Q: What does DFT-PBEsol give for monoclinic La3Fe2Sn7 (space group #10)?
A: The density of states N(E) averaged over approximately E_F ± 0.4 eV is 0.748 states/eV per atom, the spin polarization ratio near the Fermi energy is -19.45 % and the largest local magnetic moment (spin contribution) is 1.154 μB.

Task: estimate the DFT-PBEsol result for a Nb_Hf center (site 1 of 2) in tetragonal ordered Hf0.75Zr0.25C (space group #123) (1 out of 12).
Answer: density of states N(E) averaged over approximately E_F ± 0.4 eV 0.160 states/eV per atom

Task: estimate the r2SCAN+D3(BJ)-ATM result for a neutral V_Sr center (14-fold site) in orthorhombic Sr5InGe2 (space group #69) (simulation box of 32 atoms).
Answer: density of states N(E) averaged over approximately E_F ± 0.4 eV 0.796 states/eV per atom

Task: estimate the DFT (LDA) result for a Br_Te center in orthorhombic Y5Ni2Te (space group #69) (1 out of 4).
Answer: density of states N(E) averaged over approximately E_F ± 0.4 eV 1.032 states/eV per atom